Compound & Symmetry & System & Functional & Remark & Bulk elastic modulus [GPa] \\
\hline
In2Ga2SnO8 & C2/m & - & MACE-MPA-0 (machine-learned potential) & doubtful: it relaxed to a cell whose proportions differ from the given one's by over 8% & 84 \\
LuZr$_{4}$TiGe$_{4}$ & P4/m, No. 83 & - & DFT-HSE06 & - & 125 \\
K$_{2}$PbHfSe$_{4}$ & P2/m, No. 10 & - & DFT-r2SCAN & - & 39 \\
YTiPd$_{6}$ & Pmm2, No. 25 & - & DFT-PBEsol & - & 166 \\
Hf$_{4}$GaGeB$_{2}$ & P$\bar{6}$m2, No. 187 & using the Hf$_{4}$GaGeC$_{2}$ cell parameters & PET-MAD-S 1.6 (machine-learned potential) & - & 145 \\
ScTaO$_{4}$ & Cmmm, No. 65 & - & DFT-PBEsol & - & 203 \\
CS$_{2}$ & P4$_{2}$/mnm, No. 136 & P = 0.5 GPa & PBEsol+D3(BJ) & - & 11 \\
MnCrP2 & P63/mmc & - & PET-OMat-S (machine-learned potential) & - & 154 \\
Eu4PdCuZn2 & P-6m2 & - & r2SCAN+D3(BJ) & - & 29 \\
Mn$_{4}$Fe$_{2}$GeSi & P$\bar{4}$m2, No. 115 & - & MACE-MPA-0 (machine-learned potential) & - & 147 \\
W$_{2}$Mn$_{3}$Co & R$\bar{3}$m, No. 166 & - & SevenNet-0 (machine-learned potential) & - & 269 \\
Mg$_{4}$NiRhFe$_{2}$Sb$_{4}$ & I222, No. 23 & - & PET-OMat-S (machine-learned potential) & - & 67 \\
LiPd2 & Fd-3m & - & DFT (LDA) & - & 125 \\
Cu8Ge & I4/mmm & - & PET-OMat-S (machine-learned potential) & - & 127 \\
Cu$_{7}$Ag & Fm$\bar{3}$m, No. 225 & - & EAM (force field) & - & 113 \\
BaAl$_{2}$HfO$_{6}$ & R$\bar{3}$, No. 148 & - & DFT-PBEsol & - & 115 \\
Sc$_{5}$InN$_{6}$ & P2/m, No. 10 & - & PET-MAD-S 1.6 (machine-learned potential) & - & 192 \\
AgCu & P4/mmm, No. 123 & - & DFT-PBEsol & - & 138 \\
Zr$_{2}$Ni$_{3}$ & Cmce, No. 64 & - & SevenNet-0 (machine-learned potential) & - & 157 \\
Y2ScAlO6 & R-3 & - & SevenNet-l3i5 (machine-learned potential) & - & 141 \\
MgSn$_{2}$I$_{6}$ & C2/m, No. 12 & - & DFT (LDA) & - & 23 \\
ordered ZnSe$_{0.25}$S$_{0.25}$Te$_{0.5}$ & #39 & - & PET-MAD-S 1.6+D3(BJ) (machine-learned potential) & - & 58 \\
MgCdO$_{2}$ & P4/mmm, No. 123 & - & vdW-DF2 & - & 125 \\
Nb$_{3}$Mn$_{5}$Co$_{3}$Zn & P3m1, No. 156 & - & DFT-r2SCAN & doubtful & 119 \\
Nb$_{5}$CN$_{4}$ & R$\bar{3}$m, No. 166 & - & PET-OMat-S (machine-learned potential) & - & 275 \\
cubic TiF$_{3}$ & - & - & DFT-PBEsol & - & 112 \\
Nb$_{2}$Ti$_{2}$BiSb & I4mm, No. 107 & - & DFT-PBEsol & - & 92 \\
SrSbO3 & C2/m & - & SevenNet-l3i5 (machine-learned potential) & - & 121 \\
Co3Ni2AgSb6 & R-3 & - & PET-OMat-S (machine-learned potential) & - & 100 \\
HgMg$_{2}$Te$_{3}$ & Imm2, No. 44 & - & AM05 & - & 37 \\
Hf$_{2}$AlC MAX phase & - & - & N12 & - & 153 \\
K3MnCl5 & I4/mcm & - & DFT-PBEsol & - & 15 \\